1. α-cristobalite SiO2(101) with 4.9 single silanols per nm², band of the symmetric C-H stretch of CH3 bonded to N (4 modes per cell) at the reacting site after the step O-SiMe3* + ZrCp(NMe2)3 → O-Zr(C5H5)(NMe2)2* + SiMe3(NMe2) (earlier: SiMe3(NMe2) binds at O-H and loses NMe2 as HNMe2), 1.6 nm² cell: rev-vdW-DF2 (remark: such values missed their lab check in r2SCAN+rVV10; the product may have lower forms) harmonic wavenumber (intensity-weighted mean) 2872 cm-1